DFT results

HSE06-D3//r²SCAN+rVV10 run on pyrrole adsorbed on α-cristobalite SiO2(101) with 4.9 single silanols per nm², not dissociated, surface concentration 0.61E14 cm-2 (remark: the same calculation in r2SCAN+rVV10 missed its lab check) finished: E_slab+ads − E_slab − E_ads,free = -0.79 eV
RPA+rSE@PBEsol//r²SCAN+rVV10 run on TMA on Si(111) whose top Si atoms each carry one H, not dissociated, surface concentration 0.87E14 cm-2 (remark: not checked against measurements; counts from the monomer, though the vapour can be largely dimers) finished: E_slab+ads − E_slab − E_ads,free = -0.41 eV